Computed values

Crystal; Space group; System; Theory; Remark; Result
orthorhombic CrRu2Pt3; Amm2; -; DFT-PBEsol; -; "average DOS within approximately ±0.4 eV of the Fermi level 1.066 states/eV per atom; excess enthalpy over a mechanical mixture of P-62m CrRu5 and P-62m CrPt5 -15.86 meV/atom"
hexagonal LaCu4Ga6; P-6m2; -; r2SCAN+SOC; -; average DOS within approximately ±0.4 eV of the Fermi level 0.305 states/eV per atom
Ni5Cu3In4; P3m1; Au substituting for Cu (next to 5 In and 9 Ni), 1 in 9; HSEsol; -; average DOS within approximately ±0.4 eV of the Fermi level 0.367 states/eV per atom
orthorhombic Zr3MoW; Cmcm; -; DFT-HSE06; -; average DOS within approximately ±0.4 eV of the Fermi level 1.085 states/eV per atom
cubic ScZrRuFe; F-43m; Ta at the Zr position, 1-in-8 replacement; DFT-PBEsol; doubtful; average DOS within approximately ±0.4 eV of the Fermi level 0.818 states/eV per atom
monoclinic TaMo3Ge4Si4; Pm; As at the Si position (next to 3 Ge, 3 Mo, 2 Si and 2 Ta), 1-in-8 replacement; optPBE-vdW; -; average DOS within approximately ±0.4 eV of the Fermi level 0.179 states/eV per atom
tetragonal Ti3RhZn2; P4mm; Hg at the Zn position (next to 1 Rh, 9 Ti and 4 Zn), 1-in-8 replacement; DFT-HSE06; -; average DOS within approximately ±0.4 eV of the Fermi level 0.458 states/eV per atom
orthorhombic ordered Ta0.75Nb0.25W; Pmmm; -; rev-vdW-DF2; -; average DOS within approximately ±0.4 eV of the Fermi level 0.753 states/eV per atom
A15 V3Ge; -; -; DFT-r2SCAN; -; average DOS within approximately ±0.4 eV of the Fermi level 1.198 states/eV per atom
monoclinic Sn5Ge2Si5; Pm; Al at the Si position (site 4 of 5), Al doping level: 20%; DFT-PBEsol; -; average DOS within approximately ±0.4 eV of the Fermi level 0.185 states/eV per atom
tetragonal Co2AuTe4; I41/amd; -; DFT-HSE06; -; average DOS within approximately ±0.4 eV of the Fermi level 0.258 states/eV per atom
hexagonal Ru7Rh5; P-6m2; Au at the Rh position (next to 9 Rh and 3 Ru), Au doping level: 20%; WC; -; average DOS within approximately ±0.4 eV of the Fermi level 1.004 states/eV per atom
orthorhombic GeCu2O4; Fddd; Li at the Ge position, 1-in-4 replacement; DFT-PBEsol; "not the ground state; doubtful"; "average DOS within approximately ±0.4 eV of the Fermi level 0.519 states/eV per atom; total magnetic moment per cell 4.089 μ_B"
hexagonal TiVMo2N4; P-6m2; S at the N position (next to 3 Mo and 3 V), 1-in-16 replacement; DFT-PBEsol; -; average DOS within approximately ±0.4 eV of the Fermi level 0.412 states/eV per atom
tetragonal CaPt4P2; P42/mnm; neutral vacancy on the Pt sublattice, 28-atom host supercell; DFT-PBEsol; -; average DOS within approximately ±0.4 eV of the Fermi level 0.455 states/eV per atom
hexagonal Zr5AlSb3; P63/mcm; Hg at the Al position, 1-in-4 replacement; DFT-r2SCAN; -; average DOS within approximately ±0.4 eV of the Fermi level 0.459 states/eV per atom
Fe3Co4NiB4; Amm2; Cr substituting for Fe (next to 4 B, 6 Co, 4 Fe and 1 Ni), 1 in 9; DFT-r2SCAN; -; "average DOS within approximately ±0.4 eV of the Fermi level 0.609 states/eV per atom; spin polarisation near the Fermi level -48.40 %; total magnetic moment per cell 37.33 μ_B; max. atomic spin moment m_s 2.588 μ_B"
monoclinic Rh6CuAl5; C2/m; neutral Rh-on-Al antisite defect (site 1 of 3), 36-atom host supercell; MS1; -; average DOS within approximately ±0.4 eV of the Fermi level 0.339 states/eV per atom
hexagonal PtZn2Al; P63/mmc; Sn at the Al position, 1-in-8 replacement; GAM; -; average DOS within approximately ±0.4 eV of the Fermi level 0.240 states/eV per atom
hexagonal Mg7Sb; P-6m2; neutral Mg-on-Sb antisite defect, 48-atom host supercell; DFT-HSE06; doubtful; average DOS within approximately ±0.4 eV of the Fermi level 0.366 states/eV per atom
cubic La3RhIn4; Im-3m; -; DFT-HSE06; -; average DOS within approximately ±0.4 eV of the Fermi level 0.853 states/eV per atom
C54 titanium disilicide; -; Pb at the Ti position, 1-in-12 replacement; AM05; -; average DOS within approximately ±0.4 eV of the Fermi level 0.402 states/eV per atom
monoclinic Ca3Cu4Si2; C2/m; neutral Si interstitial, 27-atom host supercell; HISS; -; average DOS within approximately ±0.4 eV of the Fermi level 0.274 states/eV per atom
orthorhombic Nb3TeSe; Fmm2; -; rev-vdW-DF2; doubtful: the average over energy may be far from the value at the Fermi level itself, and can even change the other way; average DOS within approximately ±0.4 eV of the Fermi level 0.559 states/eV per atom
L21 Co2FeAl; -; Li at the Fe position, 1-in-8 replacement; DFT-PBEsol; -; "average DOS within approximately ±0.4 eV of the Fermi level 0.456 states/eV per atom; spin polarisation near the Fermi level 7.99 %; total magnetic moment per cell 32.95 μ_B; max. atomic spin moment m_s 2.723 μ_B"
orthorhombic MgRh3B; Amm2; neutral Mg-on-Rh antisite defect (14-fold site), 30-atom host supercell; DFT-PBEsol; -; average DOS within approximately ±0.4 eV of the Fermi level 0.602 states/eV per atom
IrCoNi2Al4; R-3m; Pd substituting for Ir, 1 in 4; DFT-PBEsol; -; "average DOS within approximately ±0.4 eV of the Fermi level 0.530 states/eV per atom; spin polarisation near the Fermi level -7.30 %; max. atomic spin moment m_s 0.477 μ_B"
orthorhombic IrSn2Pb2; Pnc2; -; DFT-r2SCAN; -; "average DOS within approximately ±0.4 eV of the Fermi level 0.393 states/eV per atom; excess enthalpy over a mechanical mixture of P4/nbm IrSn4 and P4/nbm IrPb4 15.24 meV/atom"
orthorhombic Ba2As; Pnma; -; mTASK; -; average DOS within approximately ±0.4 eV of the Fermi level 0.467 states/eV per atom
hexagonal Ti2PtPdIn2; P-6m2; -; N12; -; average DOS within approximately ±0.4 eV of the Fermi level 0.817 states/eV per atom
hexagonal TiFeP; P-62m; -; DFT-PBEsol; -; average DOS within approximately ±0.4 eV of the Fermi level 0.741 states/eV per atom
orthorhombic Ti4N; Cmmm; -; WC; -; average DOS within approximately ±0.4 eV of the Fermi level 0.901 states/eV per atom